First-principles data

Formula & Case & Method & Remark & Result \\
\hline
Ta(CH3)Cl* → Ta(CH3)* + Cl* on the N-terminated ε-TaN(10-11) surface & - & rev-vdW-DF2 & this method missed its lab check & Ea from the adsorbed reactant 0.63 eV \\
AlF2* → AlF* + F* on Mo(111) & - & RPBE//rev-vdW-DF2 & - & Ea from the adsorbed reactant 0.50 eV \\
elementary step *SiH2N(C(CH3)(NCH(CH3)2))(CH(CH3)2) → *SiH2 + *iPr-amd on the Si termination of NiSi2(111) & iPr-amd: N,N'-diisopropylacetamidinate & rev-vdW-DF2 & this method missed its lab check & Ea from the adsorbed reactant 0.75 eV \\
O-O bond scission in adsorbed O2 to give 2 O* on Ir(211) & - & RPBE//rev-vdW-DF2 & it probably has a faster way to split & Ea from the adsorbed reactant 0.00 eV; transition-state energy relative to the gas-phase reactant -1.97 eV \\
reaction Al(dmap)* → Al* + dmap* on Al-terminated θ-CuAl2(001) & dmap: 1-dimethylamino-2-propoxide & rev-vdW-DF2 & this method missed its lab check; DFT didn't follow the whole path & Ea from the adsorbed reactant 1.05 eV \\
fragmentation SiI3CH3(a) → CH3(a) + SiI3(a) on (210)-oriented TiSi with silicon termination (axis convention b < c < a) & - & rev-vdW-DF2 & this method missed its lab check; an adsorbate has partly split; only an estimate, as no saddle converged; further bonds break past the saddle & Ea from the adsorbed reactant 1.26 eV \\
the reaction SiH3Cl* → SiH3* + Cl* on Si-terminated tetragonal MoSi2(112) & - & r2SCAN+rVV10//rev-vdW-DF2 & the same calculation in rev-vdW-DF2 missed its lab check & Ea from the adsorbed reactant 0.41 eV; transition-state energy relative to the gas-phase reactant 0.06 eV \\
the reaction CCHC(C)CH(C)O* → CCHC(C)CHC* + O* on Ru(10-11) & - & optB88-vdW//rev-vdW-DF2 & the same calculation in rev-vdW-DF2 missed its lab check & Ea from the adsorbed reactant 0.22 eV \\
NHNH* → NHN* + H* on Pt(111) & - & rev-vdW-DF2 & this method missed its lab check & Ea from the adsorbed reactant 0.72 eV; transition-state energy relative to the gas-phase reactant -0.90 eV \\
reaction TiI* → Ti* + I* on Si/Ti-terminated C54-TiSi2(131) (axes a < b < c) & - & RPBE//rev-vdW-DF2 & - & Ea from the adsorbed reactant 0.69 eV \\
bond cleavage in CH2* yielding CH* and H* on the Mo/N-terminated (001) facet of β-phase Mo2N & - & rev-vdW-DF2 & this method missed its lab check & Ea from the adsorbed reactant 0.08 eV \\
scission of RhI* to Rh* + I* on MnP-structured RhSi(011) with Si termination (axes b < a < c) & - & rev-vdW-DF2 & this method missed its lab check; the top lies below the separated reactants or products & Ea from the adsorbed reactant 0.54 eV \\
reaction ring-C6* → chain-C6* on Al/Ni-terminated NiAl(110) & chain-C6: a chain of bare carbon atoms, ring-C6: a ring of bare carbon atoms & r2SCAN+rVV10//rev-vdW-DF2 & the same calculation in rev-vdW-DF2 missed its lab check & Ea from the adsorbed reactant 0.60 eV \\
the reaction SiI3N(C(CH3)(NCH3))(CH3)* → Me-amd* + SiI3* on Si-terminated CoSi2(111) & Me-amd: N,N'-dimethylacetamidinate & rev-vdW-DF2 & this method missed its lab check; a lower, chelated state may have been missed; only an estimate, as no saddle converged & Ea from the adsorbed reactant 0.55 eV \\
dissociation of adsorbed CH2OH into HCHO* and H* on Si-terminated TaSi2(10-12) & - & rev-vdW-DF2 & this method missed its lab check & Ea from the adsorbed reactant 0.75 eV \\
surface reaction pentane-2,4-dionate(a) → CH3C(O)CHC(CH2)O(a) + H(a) over Ni/Si-terminated NiSi(111) & acac: acetylacetonate & rev-vdW-DF2 & this method missed its lab check & Ea from the adsorbed reactant 0.78 eV \\
C2H6* → C2H5* + H* on Rh(111) & - & rev-vdW-DF2 & this method missed its lab check & Ea from the adsorbed reactant 0.57 eV; transition-state energy relative to the gas-phase reactant 0.29 eV \\
the reaction SiCl3F* → SiCl2F* + Cl* on Si-terminated PtSi(011) (axes b < a < c) & - & rev-vdW-DF2 & this method missed its lab check & Ea from the adsorbed reactant 0.42 eV; transition-state energy relative to the gas-phase reactant 0.05 eV \\
the reaction Ti(NH2)Cl2* → TiCl2* + NH2* on N/Ti-terminated TiN(100) & - & rev-vdW-DF2 & this method missed its lab check & Ea from the adsorbed reactant 1.34 eV \\
reaction cyclo[CH(SiCl2)CHCHCHCH]* → (Cp)* + SiCl2* on Si-terminated ZrSi2(021) (axes c < a < b) & - & rev-vdW-DF2 & this method missed its lab check & Ea from the adsorbed reactant 0.52 eV \\
surface reaction NH3* → NH2* + H* on the Al-terminated γ-TiAl(110) surface & - & r2SCAN+rVV10//rev-vdW-DF2 & the same calculation in rev-vdW-DF2 missed its lab check; the slab's lower magnetic state isn't used & Ea from the adsorbed reactant 1.01 eV; transition-state energy relative to the gas-phase reactant 0.02 eV \\
dissociation of adsorbed CH3OH into CH3O* and H* on Si-terminated NbSi2(10-12) & - & r2SCAN+rVV10//rev-vdW-DF2 & the same calculation in rev-vdW-DF2 missed its lab check & Ea from the adsorbed reactant 0.41 eV; transition-state energy relative to the gas-phase reactant -0.28 eV \\
reaction Me-amd* → CH3CNCH3* + CH3N* on Si-terminated IrSi(011) (axes b < a < c) & Me-amd: N,N'-dimethylacetamidinate & rev-vdW-DF2 & this method missed its lab check & Ea from the adsorbed reactant 0.92 eV \\
dissociation of adsorbed Ta(C2H5)Br4 into Ta(C2H4)Br4* and H* on Al-terminated Al3Ta(110) & - & optB88-vdW//rev-vdW-DF2 & the same calculation in rev-vdW-DF2 missed its lab check; the barrier may be too low, as DFT didn't follow the whole path & Ea from the adsorbed reactant 0.56 eV \\
reaction chain-C6* → CCCCC* + C* on Co/Si-terminated CoSi(100) & chain-C6: a chain of bare carbon atoms & optB88-vdW//rev-vdW-DF2 & the same calculation in rev-vdW-DF2 missed its lab check; the barrier may be far too high, as the path may not begin at the reactant's lowest pose & Ea from the adsorbed reactant 1.72 eV \\
surface reaction CH3CHCH2_ads → CH2CHCH2_ads + H_ads on CoAl(110), Al/Co termination & - & RPBE//rev-vdW-DF2 & - & Ea from the adsorbed reactant 0.62 eV; transition-state energy relative to the gas-phase reactant 0.18 eV \\
dissociation of adsorbed Al(CH3)ClF into Al(CH3)F* and Cl* on Al-terminated RuAl(100) & - & optB88-vdW//rev-vdW-DF2 & the same calculation in rev-vdW-DF2 missed its lab check & Ea from the adsorbed reactant 0.56 eV; transition-state energy relative to the gas-phase reactant -1.81 eV \\
CHCHCHCHC* → CHCCHCHC* + H* on Ni(111) & - & RPBE//rev-vdW-DF2 & - & Ea from the adsorbed reactant 0.72 eV \\
surface reaction AlH3Br_ads → AlH2Br_ads + H_ads on Al3Sc(111), Al/Sc termination & - & rev-vdW-DF2 & this method missed its lab check; the saddle has no imaginary mode on a rigid slab; the saddle is mainly another motion than the bond's breaking & Ea from the adsorbed reactant 0.01 eV \\
surface step W(CH3NCH2)(ads) → W(ads) + CH3NCH2(ads) on tetragonal-phase WSi2(112) with Si termination & - & rev-vdW-DF2 & this method missed its lab check; an earlier saddle may be higher & Ea from the adsorbed reactant 1.49 eV \\
surface reaction N(CH3)2_ads → CH3NCH2_ads + H_ads on IrAl(110), Al/Ir termination & - & rev-vdW-DF2 & this method missed its lab check & Ea from the adsorbed reactant 0.39 eV \\
dissociation of adsorbed W(CH2) into W* and CH2* on W(110) & - & rev-vdW-DF2 & this method missed its lab check & Ea from the adsorbed reactant 0.22 eV \\